BaPbMnO₄ [I4mm] / r²SCAN (remark: doubtful) / CBM effective mass 0.44 m_e